OH adsorbed on Rh(111) precovered with 2.5 Me-amd per nm² (1.57 nm² cell, Me-amd: N,N'-dimethylacetamidinate) was studied in RPBE//rev-vdW-DF2 (remark: the same calculation in rev-vdW-DF2 missed its lab check on clean surfaces), where its formation energy referenced to gas-phase H2O and H2 equals 0.51 eV.

Within r²SCAN+rVV10, the reaction Si-H + NH3 → Si-NH2 + H2 of one molecule with one Si-H bond in H12Si108 model of a-Si:H with 10% H (at one 1.5 Å bond picked as typical, with the attacked Si bonded to H at 1.50, Si at 2.33, Si at 2.35 and Si at 2.48 Å, and the leaving H to 1 Si, at the transition state) (remark: a learned potential made the glass; the highest of 2 saddles) is found to have an imag. freq. (rest of host fixed) of 1188 cm^-1, a Si–H distance for the scissile bond (attacked to departing atom) of 2.61 Å, a distance between the attacked Si and the N of the molecule of 1.82 Å, a N(molecule)–H(transferred) distance of 1.28 Å and a separation between the leaving and transferred hydrogen atoms of 1.06 Å.

Within r²SCAN with semicore states, a Zn atom (bonded to 4 O at 1.93 to 2.09 Å) (the higher in coupling of 2 such) in amorphous oxide of In and Zn in the atomic ratio 1:2 (melt-quench model no. 4, without defects) (remark: such values missed their lab check; a learned potential made the glass) is found to have a C_Q (e²qQ/h) of ⁶⁷Zn of 25.3 MHz.

An In atom (bonded to 5 O; 3.80 Å from the defect) at interstitial H (charge -1; as H on metal; nearest metals Ga at 1.6 Å, Ga at 2.1 Å, In at 3.1 Å, Ga at 3.3 Å and Ga at 3.4 Å) in amorphous multicomponent oxide with In, Ga and Zn cations in a mole ratio of 1:4:1 was studied in LAK on r²SCAN geometries (remark: such values missed their lab check, which had only other elements; a learned potential made the glass; usually not the lowest form at this charge; includes a lasting rearrangement of the glass), where its ¹¹⁵In C_Q equals -302 MHz.